First-principles data

Q: What does PET-MAD-S 1.6 (machine-learned potential) give for AgCu2In in F-43m (at 2 GPa)?
A: The volume is 15.1 Å³/atom.

Task: estimate the revPBE result for Nb3Ta2C5 in Immm, #71.
Answer: density of states within about 0.2 eV of the Fermi level 0.347 states/eV per atom